## rhombohedral Ni3Au2 (10-11) in R-3m, no. 166, film 9.4 angstroms in thickness
DFT (PBEsol) results
avg. NN distance r_NN: 2.468 Å
film thickness t from the outermost nuclear positions: 8.917 Å
minimum interatomic distance: 2.303 Å

## orthorhombic ZrNiSi2 (100) in Pmn2_1, no. 31, film 3.9 angstroms in thickness
PET-OMat-S (machine-learned potential) results
γ_surf: 1.44 J/m²